PBE run on Ba2SnPbHf4O12 [Pmm2] (remark: doubtful: the cell and its end members may not have kept one structure) finished: energy of mixing ΔE_mix (reference states: BaPbHf2O6 and BaSnHf2O6, both in space group Amm2) = -0.221 meV per atom